Relaxed structures from a DFT study of randomly placed W atoms on Al sites in CuAl2 (I4/mcm); 6.2 per 100 lattice sites, or 9% of the Al sites

They can include metastable forms, forms that only their symmetry keeps from distorting, and reference structures, such as a clean host or a free molecule. Many lattices were held, and may come from another functional. Learned potentials proposed many of the starting structures, and made any amorphous part.

A periodic cell (127 Al, 70 Cu and 13 W atoms), relaxed in PBEsol with the lattice free:
210
Lattice="-12.0556 -5.9922 4.7527 -5.9922 11.9192 -4.7459 -3.0361 -8.9882 -11.9369" pbc="T T T"
Cu -9.093 2.894 -15.465
Al -7.808 -1.03 -14.324
W -9.851 0.509 -14.323
Cu -9.018 -3.014 -13.141
Cu -12.179 -0.195 -13.088
Cu -9.073 2.93 -13.102
Al -11.056 1.864 -12.076
Al -5.003 -3.956 -11.966
Al -10.059 -0.964 -11.973
Al -8.146 0.885 -11.97
Al -4.054 -7.024 -11.929
Al -8.041 -4.989 -11.892
Al -11.085 -4.06 -11.923
Al -17.148 -3.992 -11.939
Al -19.123 -2.163 -11.915
Al -13.054 -2.226 -11.9
Al -6.851 -2.05 -11.934
Al -16.113 -1.056 -11.932
Al -14.144 0.818 -11.87
Al -7.009 3.827 -11.885
Al -14.079 -5.04 -11.848
Cu -8.964 -2.912 -10.786
Cu -6.044 0.044 -10.777
Cu -8.98 -9.09 -10.708
Cu -17.928 -6.015 -10.75
Cu -12.072 -6.043 -10.735
Cu -6.025 -5.992 -10.727
Cu -15.167 -3.023 -10.726
Cu -12.062 -0.011 -10.718
Cu -9.11 2.972 -10.716
Al -10.995 -8.019 -9.663
Al -4.932 -1.936 -9.733
Al -10.082 -11.06 -9.556
Al -12.93 -9.948 -9.568
Al -8.199 -6.958 -9.592
Al -10.076 -5.017 -9.641
W -12.889 -3.807 -9.598
Al -11.035 -2.038 -9.574
Al -14.047 -1.037 -9.562
Al -8.079 -0.902 -9.567
Al -7.003 -10.075 -9.533
Al -5.154 -8.108 -9.55
Al -14.061 -6.926 -9.514
Al -15.882 -5.047 -9.477
Al -4.022 -5.037 -9.528
Al -19.177 -4.127 -9.545
Al -6.917 -3.841 -9.549
Al -17.24 -2.156 -9.516
Al -20.178 -1.042 -9.527
Al -16.073 0.807 -9.528
Al -10.081 0.974 -9.459
Al -13.041 1.996 -9.467
Al -7.066 1.967 -9.522
Al -8.131 4.971 -9.479
Al -16.906 -7.939 -9.443
Al -11.149 3.889 -9.443
Cu -12.157 -12.061 -8.369
Cu -14.988 -9.079 -8.385
Cu -17.957 -5.978 -8.354
Cu -12.017 -6.047 -8.359
Cu -6.151 -5.995 -8.374
Cu -9.03 -3.001 -8.411
Cu -15.135 -2.899 -8.352
Cu -5.998 -0.034 -8.405
Cu -15.194 2.851 -8.365
Cu -9.067 -9.06 -8.333
Cu -18.13 -0.105 -8.303
Cu -12.049 -0.073 -8.329
Cu -9.057 2.936 -8.326
Cu -6.092 5.899 -8.286
Al -14.17 -11.122 -7.161
Al -11.203 -9.972 -7.196
Al -7.013 -8.101 -7.163
Al -13.041 -8.019 -7.164
Al -4.094 -6.948 -7.162
W -15.639 -6.688 -7.173
Al -8.189 -5.052 -7.189
Al -17.023 -3.99 -7.153
Al -11.182 -3.965 -7.245
Al -5.19 -3.873 -7.183
Al -13.039 -2.15 -7.206
Al -3.894 -0.885 -7.228
Al -9.87 -0.826 -7.216
Al -5.078 2.026 -7.158
W -13.006 3.834 -7.164
Al -10.084 -7.032 -7.15
Al -2.14 -5.061 -7.111
Al -13.89 -4.763 -7.123
Al -7.068 -1.934 -7.07
Al -16.017 -0.912 -7.122
Al -13.986 1.016 -7.118
Al -17.227 1.955 -7.136
Al -6.981 3.866 -7.092
Al -10.201 4.847 -7.053
Al -8.176 6.768 -7.118
Al -7.922 0.979 -6.979
W -11.276 2.165 -7.007
Cu -12.131 -12.029 -5.97
Cu -15.038 -9.062 -5.996
Cu -9.119 -9.061 -5.98
Cu -6.131 -5.931 -5.991
Cu -9.115 -3.027 -6.047
Cu -12.095 -0.157 -5.971
Cu -5.856 0.008 -6.005
Cu -15.196 2.876 -5.97
Cu -12.074 -5.982 -5.948
Cu -3.114 -2.963 -5.946
Cu -15.064 -2.903 -5.923
Cu -18.105 -0.099 -5.913
Cu -8.993 2.97 -5.949
Cu -12.076 5.984 -5.945
Cu -6.064 6.018 -5.915
Cu -9.023 8.812 -5.949
Al -15.968 -5.095 -4.866
Al -13.083 -9.999 -4.759
Al -11.194 -8.098 -4.815
Al -14.138 -6.989 -4.812
Al -8.108 -7.021 -4.751
Al -10.081 -5.081 -4.81
Al -4.033 -5.039 -4.772
Al -7.117 -3.843 -4.769
W -12.542 -3.48 -4.779
Al -17.172 -2.136 -4.75
Al -10.682 -1.701 -4.76
Al -2.066 -0.874 -4.774
Al -9.983 0.98 -4.804
Al -3.886 1.103 -4.785
W -6.772 2.22 -4.779
W -11.243 3.664 -4.774
Al -5.001 4.034 -4.779
Al -14.022 4.811 -4.831
Al -5.153 -2.029 -4.748
W -7.999 -0.906 -4.652
Al -15.996 0.85 -4.669
Al -19.082 1.928 -4.742
Al -13.11 1.881 -4.699
Al -17.146 3.813 -4.736
Al -8.006 4.9 -4.699
Al -10.05 6.716 -4.749
Al -7.017 7.995 -4.726
Al -14.043 -0.994 -4.62
Cu -15.14 -9.029 -3.579
Cu -12.084 -6.057 -3.618
Cu -6.065 -5.926 -3.629
Cu -9.188 -3.153 -3.578
Cu -15.118 -3.086 -3.62
Cu -3.003 -3.007 -3.585
Cu -5.758 0.071 -3.606
Cu -15.13 2.913 -3.557
Cu -9.011 2.935 -3.56
Cu -12.164 5.941 -3.57
Cu -9.147 8.763 -3.56
Cu -11.984 -0.076 -3.539
Cu -3.05 3.163 -3.548
Cu -5.96 6.007 -3.544
W -6.982 -2.025 -2.574
Al -13.927 -4.881 -2.476
Al -7.755 1.003 -2.459
Al -13.025 3.807 -2.457
Al -13.116 -8.047 -2.41
Al -9.993 -6.992 -2.421
Al -8.069 -5.039 -2.395
Al -5.121 -3.916 -2.418
Al -13.038 -2.079 -2.371
Al -0.999 -2.068 -2.369
Al -16.068 -0.972 -2.41
Al -3.915 -1.005 -2.351
Al -9.685 -0.926 -2.352
Al -2.028 1.031 -2.45
Al -11.086 2.041 -2.425
Al -5.069 2.064 -2.352
Al -10.148 4.868 -2.442
Al -16.078 4.956 -2.393
Al -14.166 6.846 -2.4
Al -8.116 6.805 -2.354
Al -11.171 7.9 -2.35
Al -11.236 -3.993 -2.328
W -14.174 0.75 -2.325
Al -17.057 1.942 -2.338
Al -6.986 3.824 -2.348
Al -3.832 5.175 -2.337
Cu -12.029 -6.098 -1.221
Cu -9.053 -3.071 -1.201
Cu -15.108 -2.931 -1.237
Cu -11.782 -0.035 -1.217
Cu -5.881 -0.048 -1.171
Cu -9.028 2.931 -1.185
Cu -15.075 3.008 -1.174
Cu -2.995 3.026 -1.184
Cu -12.113 5.889 -1.187
Al -7.037 -3.915 -0.051
Al -5.093 -2.114 -0.058
Al -13.894 -0.972 -0.094
Al -7.905 -1.027 -0.105
Al -15.848 0.874 -0.068
Al -12.956 1.958 -0.123
Al -10.068 -5.058 -0.015
W -13.029 -3.87 0.006
Al -11.079 -2.124 -0.042
Al -9.759 0.886 -0.007
Al -3.94 0.938 0.009
W -6.766 2.145 0.01
Al -2.033 -1.13 0.125
Al -17.142 3.847 0.061
Cu -12.075 -6.066 1.169
Cu -9.063 -3 1.19
Cu -11.873 0.034 1.171
Al -11.179 -4.016 2.299
Al -12.981 -2.044 2.286
Cu -12.138 -6.035 3.575

A periodic cell (127 Al, 70 Cu and 13 W atoms), relaxed in PBEsol with the lattice free:
210
Lattice="-2.9996 -3.0242 -11.8703 -3.0526 -15.0818 2.3778 -14.9306 2.9491 2.3761" pbc="T T T"
Cu -5.939 -5.934 -10.683
Cu -2.955 -3.047 -10.687
Cu -8.972 -3.014 -10.642
Al -9.99 -11.108 -9.491
Al -6.929 -9.94 -9.481
Al -5.113 -7.966 -9.503
Al -10.753 -7.879 -9.532
W -8.164 -6.814 -9.497
Al -10.017 -4.996 -9.496
Al -3.916 -5.022 -9.507
Al -6.989 -4.019 -9.509
W -11.297 -2.349 -9.494
Al -13.956 -1.146 -9.507
Al -6.92 -15.942 -9.41
Al -8.004 -13.078 -9.392
Al -13.079 -4.17 -9.436
Cu -14.983 -9.039 -8.359
Cu -9.099 -15.162 -8.332
Cu -11.99 -12.113 -8.318
Cu -6.029 -11.963 -8.297
Cu -8.953 -9.127 -8.27
Cu -11.992 -6.072 -8.265
Cu -18.007 -6.044 -8.344
Cu -5.881 -5.927 -8.283
Cu -15.026 -3.158 -8.279
Cu -8.979 -3.033 -8.28
Cu -2.932 -3.042 -8.281
Al -13.969 -10.996 -7.288
W -17.252 -9.909 -7.155
Al -18.991 -8.048 -7.161
Al -6.998 -7.907 -7.216
Al -7.955 -5.074 -7.161
Al -5.092 -3.85 -7.172
Al -10.049 -1.078 -7.249
Al -8.016 -17.087 -7.138
Al -11.18 -16.066 -7.109
Al -18.856 -14.266 -7.1
W -6.843 -14.261 -7.115
Al -13.042 -14.145 -7.138
Al -9.937 -13.088 -7.144
Al -15.917 -12.907 -7.131
Al -8.057 -11.19 -7.078
Al -20.002 -11.039 -7.061
Al -11.103 -10.001 -7.12
Al -5.15 -9.928 -7.127
Al -15.966 -7.103 -7.099
Al -9.787 -6.983 -7.125
Al -3.932 -7.016 -7.105
Al -17.04 -4.028 -7.119
Al -11.013 -3.937 -7.119
Al -12.883 -2.077 -7.143
Al -6.998 -2.019 -7.109
Al -15.852 -1.015 -7.144
Al -12.978 -8.086 -7.021
Al -14.054 -5.211 -7.038
Cu -9.136 -15.13 -5.96
Cu -14.979 -9.101 -5.969
Cu -18.017 -6.058 -5.978
Cu -3.129 -2.843 -5.967
Cu -15.065 -15.057 -5.942
Cu -17.994 -12.174 -5.931
Cu -12.032 -12.106 -5.943
Cu -5.953 -12.028 -5.926
Cu -8.988 -9.081 -5.91
Cu -11.822 -6.044 -5.949
Cu -5.931 -5.947 -5.913
Cu -8.914 -3.072 -5.916
Cu -14.931 -3.004 -5.934
Cu -11.929 -0.045 -5.899
Al -7.996 -13.12 -4.86
Al -16.034 -11.085 -4.875
Al -7.055 -15.942 -4.809
Al -11.17 -14.207 -4.764
Al -5.114 -14.119 -4.818
Al -3.893 -11.276 -4.779
Al -18.92 -10.126 -4.786
Al -12.977 -10.039 -4.752
Al -16.999 -8.193 -4.85
Al -5.035 -8.173 -4.799
Al -11.084 -8.139 -4.759
W -14.278 -6.746 -4.794
Al -4.02 -4.785 -4.773
Al -12.938 -4.066 -4.765
Al -10.958 -2.165 -4.758
Al -17.002 -14.14 -4.699
Al -19.975 -13.155 -4.724
Al -14.13 -13.043 -4.727
Al -9.946 -11.209 -4.745
Al -6.957 -10.045 -4.715
Al -7.911 -7.015 -4.676
Al -9.781 -5.141 -4.669
Al -17.036 -2.155 -4.671
Al -13.949 -1.004 -4.693
Al -16.116 -4.966 -4.622
Al -7.913 -1.092 -4.602
Al -15.863 0.864 -4.647
Al -6.904 -3.989 -4.491
Al -5.062 -1.91 -4.511
Cu -9.078 -15.072 -3.566
Cu -12.065 -12.137 -3.555
Cu -2.981 -9.283 -3.619
Cu -15.019 -9.161 -3.604
Cu -9.035 -9.115 -3.565
Cu -18.014 -6.224 -3.598
Cu -11.966 -6.057 -3.6
Cu -5.785 -6.128 -3.564
Cu -17.959 -12.181 -3.537
Cu -6.009 -12.098 -3.534
Cu -8.98 -3.099 -3.521
Cu -14.98 -3.036 -3.548
Cu -3.068 -2.92 -3.528
Cu -11.852 -0.204 -3.518
Al -13.043 -8.036 -2.565
Al -15.888 -7.103 -2.492
Al -12.88 -14.286 -2.379
Al -9.959 -13.029 -2.412
Al -3.901 -13.044 -2.407
Al -14.139 -11.238 -2.359
Al -8.053 -11.133 -2.368
Al -11.131 -10.029 -2.396
Al -5.053 -10.021 -2.37
Al -3.989 -7.386 -2.361
Al -9.946 -7.043 -2.374
W -2.456 -5.342 -2.445
Al -14.069 -5.174 -2.448
Al -12.917 -2.167 -2.351
Al -0.986 -1.987 -2.424
Al -5.129 -16.034 -2.29
Al -7.002 -14.125 -2.326
Al -16.885 -10.262 -2.304
Al -7.007 -8.063 -2.335
W -7.992 -5.287 -2.311
Al -10.889 -4.17 -2.345
Al -5.041 -4.02 -2.318
W -17.362 -3.834 -2.316
W -6.807 -2.13 -2.317
Al -9.753 -1.07 -2.342
W -3.708 -0.671 -2.323
W -14.213 0.548 -2.343
Al -16.166 -1.199 -2.197
Al -16.032 -13.214 -2.099
Cu -9.023 -14.962 -1.156
Cu -18.086 -12.177 -1.164
Cu -11.984 -12.144 -1.192
Cu -5.964 -11.995 -1.189
Cu -2.928 -9.257 -1.183
Cu -14.877 -9.091 -1.218
Cu -9.065 -9.129 -1.189
Cu -5.829 -6.151 -1.165
Cu -12 -6.122 -1.22
Cu -14.97 -3.175 -1.203
Cu -2.972 -2.951 -1.198
Cu -11.851 -0.181 -1.155
Cu -8.969 -3.105 -1.119
Cu -5.944 0.092 -1.14
Al -16.059 -5.088 -0.151
Al -1.054 -4.047 -0.176
Al -12.97 1.876 -0.227
Al -2.136 -6.947 -0.119
Al -6.835 -3.959 -0.132
Al -5.019 -2.005 -0.113
Al -14.112 -1.029 -0.057
Al -11.02 -14.164 0.037
Al -4.921 -13.96 0.024
Al -13.994 -13.236 0.013
Al -7.971 -13.045 0.027
W -15.717 -11.338 -0.047
Al -9.958 -11.155 0.028
Al -12.912 -10.076 -0.021
Al -7.013 -10.024 0.001
Al -16.903 -8.303 -0.027
Al -14.026 -7.012 -0.032
Al -8.004 -7.009 0.009
Al -9.825 -5.189 -0.014
Al -12.981 -4.118 -0.032
Al -11.066 -2.23 0.004
Al -7.947 -0.985 -0.048
Al -2.026 -0.928 -0.044
Al -9.849 0.879 0.046
Al -3.885 -11.169 0.06
Al -5.097 -8.188 0.052
Al -10.979 -8.052 0.133
Al -3.916 -4.94 0.076
Cu -11.951 -6.057 1.147
Cu -17.969 -12.138 1.174
Cu -11.988 -12.111 1.196
Cu -5.978 -12.005 1.197
Cu -14.877 -9.088 1.179
Cu -9.008 -9.067 1.192
Cu -3.068 -8.966 1.158
Cu -5.902 -6.053 1.183
Cu -14.991 -3.115 1.15
Cu -9.015 -3.019 1.204
Cu -12.043 -0.113 1.181
Al -16.902 -10.2 2.241
Al -14.161 -11.223 2.319
Al -14.044 0.867 2.34
Al -6.965 -14.169 2.382
Al -8.116 -11.167 2.363
Al -11.102 -9.97 2.367
Al -15.858 -7.102 2.415
W -9.602 -6.647 2.424
Al -14.047 -5.155 2.389
Al -10.975 -4.062 2.364
Al -12.959 -2.16 2.351
Al -13.015 -8.02 2.484
Al -10.095 -13.104 2.551
Cu -17.927 -12.089 3.599
Cu -12.117 -12.016 3.557
Cu -15.062 -9.18 3.58

A periodic cell (127 Al, 70 Cu and 13 W atoms), relaxed in PBEsol with the lattice free:
210
Lattice="11.9345 -5.9983 -0.0034 -2.9914 -9.006 11.8671 -3.0382 -9.1117 -11.9584" pbc="T T T"
Cu -2.956 -9.083 -10.707
Al 6.857 -14.29 -9.62
Al 3.845 -13.068 -9.621
Al 2.002 -11.085 -9.615
Al -0.893 -9.944 -9.589
Cu 2.919 -15.147 -8.461
Cu 5.924 -12.189 -8.449
Cu 0.007 -12.038 -8.405
Cu 3.008 -9.092 -8.377
Cu -2.932 -9.009 -8.359
Al 5.004 -14.287 -7.253
Al 1.982 -13.105 -7.262
W -3.681 -12.837 -7.258
Al 7.004 -16.137 -7.16
Al -1.022 -14.105 -7.246
Al 7.956 -13.061 -7.215
Al 3.878 -11.187 -7.229
Al -1.932 -10.975 -7.179
Al 6.909 -10.156 -7.181
Al 0.948 -10.004 -7.109
Al -0.903 -8.096 -7.057
Cu 2.925 -15.128 -6.103
Cu 5.883 -12.199 -6.065
Cu 5.983 -18.13 -5.997
Cu 0.016 -12.098 -6.019
Cu 3.016 -9.159 -5.973
Cu -2.973 -9.019 -5.989
Cu -0.101 -5.993 -5.955
Al 6.893 -20.168 -4.968
Al 8.107 -17.186 -4.891
Al -0.907 -16.011 -4.896
Al 3.798 -13.055 -4.871
Al 1.981 -17.119 -4.846
Al 4.933 -16.183 -4.817
Al 6.909 -14.139 -4.784
Al -2.07 -13.055 -4.84
Al 5.08 -10.091 -4.835
Al 3.756 -6.982 -4.788
Al -1.018 -3.904 -4.768
W 3.786 -18.944 -4.663
Al 1.031 -14.056 -4.747
Al 1.953 -11.038 -4.694
Al 6.859 -8.098 -4.681
Al -2.12 -7.025 -4.708
Al 7.84 -11.103 -4.617
Al -0.992 -10.102 -4.607
W 0.835 -8.118 -4.545
Cu -2.893 -15.179 -3.681
Cu 3.008 -15.102 -3.684
Cu 5.807 -12.165 -3.664
Cu 6.147 -18.05 -3.631
Cu -0.044 -12.126 -3.633
Cu -3.019 -9.167 -3.618
Cu 3.092 -9.063 -3.614
Cu 8.898 -8.991 -3.616
Cu -0.209 -5.862 -3.585
W 3.864 -17.389 -2.571
W 1.96 -6.947 -2.591
Al 4.915 -20.084 -2.549
Al 1.943 -19.121 -2.493
Al 1.032 -16.04 -2.486
W -5.168 -15.909 -2.489
Al 4.985 -14.187 -2.48
Al -4.138 -13.44 -2.462
W 8.009 -13.014 -2.471
W 6.642 -9.855 -2.459
Al -2.124 -17.148 -2.43
Al 6.943 -16.021 -2.402
Al -0.923 -14.107 -2.45
W 2.292 -12.735 -2.37
W -2.465 -11.538 -2.431
Al 9.676 -11.031 -2.383
Al 4.061 -10.89 -2.354
Al 1.044 -9.976 -2.369
Al -0.95 -8.031 -2.437
Al 4.894 -7.881 -2.364
Al 3.824 -5.005 -2.397
Al 0.898 -3.945 -2.393
Al 10.878 -7.989 -2.297
Al 7.941 -7.02 -2.296
Cu 2.88 -21.136 -1.261
Cu -0.043 -18.039 -1.298
Cu 3.018 -15.121 -1.28
Cu 5.879 -12.157 -1.251
Cu -0.077 -12.028 -1.305
Cu 6.033 -18.118 -1.225
Cu -2.891 -15.138 -1.236
Cu -2.92 -9.135 -1.246
Cu 8.871 -9.017 -1.224
Cu 3.007 -8.929 -1.162
Cu -0.116 -5.935 -1.205
Cu 5.897 -5.895 -1.177
Cu 2.902 -2.895 -1.188
Al -4.026 -17.07 -0.167
Al 1.098 -13.965 -0.195
W 2.207 -11.241 -0.207
Al 7.749 -10.998 -0.151
Al -0.925 -10.061 -0.169
Al 4.95 -22.169 -0.145
Al 6.883 -20.314 -0.061
Al 0.867 -20.127 -0.102
Al -2.118 -18.97 -0.08
Al 3.927 -19.031 -0.143
Al 2.078 -17.134 -0.139
Al 5.002 -16.122 -0.117
Al -0.832 -15.919 -0.095
Al 6.944 -14.126 -0.122
Al -2.017 -13.024 -0.082
Al 0.92 -8.013 -0.139
Al -2.236 -6.961 -0.134
Al 8.056 -17.129 -0.039
Al 3.925 -13.173 -0.033
Al 5.038 -10.09 0.006
Al 6.883 -8.161 -0.03
Al 3.797 -6.867 0.003
Al 7.989 -5.084 0.012
Al 1.912 -5.01 -0.027
Al -1.061 -3.899 -0.036
Al 4.95 -3.867 -0.008
Al 0.822 -2.007 0.008
W 9.836 -6.904 0.076
Cu 2.938 -21.096 1.074
Cu 5.998 -18.185 1.122
Cu 0.01 -18.048 1.081
Cu -2.94 -15.049 1.133
Cu 0.012 -12.054 1.119
Cu -0.194 -6.005 1.143
Cu 2.962 -15.155 1.165
Cu 5.894 -12.215 1.175
Cu 8.892 -9.12 1.177
Cu -2.984 -9.026 1.165
Cu 2.981 -8.961 1.178
Cu 5.871 -5.981 1.152
Cu 2.891 -2.949 1.187
Al 1.008 -10.06 2.219
Al 4.99 -20.187 2.275
Al 2.04 -19.049 2.267
Al -1.987 -17.071 2.321
Al 3.96 -17.143 2.327
Al 6.916 -16.07 2.277
Al -4.957 -16.044 2.301
Al 0.926 -16.034 2.321
Al -0.92 -14.082 2.318
Al -3.883 -13.016 2.308
Al 2.056 -12.991 2.269
Al -1.991 -11.055 2.32
Al 3.937 -11.025 2.299
Al -0.928 -8.124 2.332
Al 5.049 -8.093 2.33
Al 7.934 -7.115 2.264
Al 1.933 -6.99 2.312
Al 4.989 -14.252 2.357
Al 7.977 -12.906 2.369
W 6.783 -10.029 2.373
Al 10.971 -8.033 2.362
Al 3.831 -5.035 2.355
Al 0.867 -3.964 2.381
Al 9.86 -10.973 2.549
Cu 5.958 -18.119 3.503
Cu -2.973 -15.058 3.52
Cu 8.916 -15.016 3.527
Cu 0.015 -12.063 3.533
Cu -0.033 -6.06 3.528
Cu 2.916 -15.1 3.565
Cu 5.851 -12.195 3.563
Cu 2.972 -9.004 3.552
Cu 8.982 -8.975 3.588
Al 6.865 -20.137 4.68
Al 2.026 -17.176 4.733
Al 7.979 -17.107 4.696
Al 0.828 -14.178 4.721
Al -2.047 -13.014 4.702
Al 2.016 -11.057 4.724
Al 5.095 -10.06 4.721
Al -0.978 -10.01 4.714
Al 6.935 -8.174 4.736
Al 0.886 -8.097 4.73
Al -2.099 -6.907 4.729
Al 3.891 -6.935 4.72
Al 4.95 -16.087 4.751
Al 6.849 -14.168 4.756
Al 3.861 -13.067 4.76
Al 7.868 -10.951 4.776
Al -1.08 -16.15 4.852
Cu 5.897 -18.117 5.88
Cu 8.915 -15.03 5.883
Cu -0.034 -12.077 5.926
Cu 2.991 -9.014 5.896
Cu 0.029 -6.014 5.902
Cu 2.883 -15.099 5.962
Cu 5.939 -12.135 5.952
Al 0.865 -9.896 7.048
Al 6.923 -16.063 7.076
Al 2.057 -12.899 7.099
Al -2.078 -11.056 7.11
Al 4.011 -10.974 7.097
Al 4.995 -14.167 7.156
Al -1.086 -14.091 7.155
Al 8.039 -12.911 7.156
Al -1.065 -7.971 7.158
Cu 8.878 -15.033 8.259
Cu 2.942 -14.934 8.317
Cu 5.921 -12.137 8.325
Cu -0.018 -11.923 8.287
Cu 2.897 -8.944 8.275
Al 3.866 -12.912 9.519
Al 1.992 -10.973 9.484
Al -1.018 -9.867 9.46
Al 6.945 -14.119 9.556
Cu -2.969 -9.016 10.682
